DFT results

When W_Al at the Al-terminated θ-CuAl₂(001)/O-terminated α-quartz SiO₂(0001) coincidence interface (one impurity atom per 1.08 nm², near-coincidence match of 3:5 surface cells, in-plane rotation 15°, misfit accommodated by straining SiO₂ 3.5% and -0.4%) is calculated with r2SCAN meta-GGA (remark: not checked against measurements; an idealized interface, with no sites tried inside the SiO2; the partner has distorted), the segregation energy from a substitutional site in bulk CuAl2 (negative if bound) (most stable site) is -0.13 eV.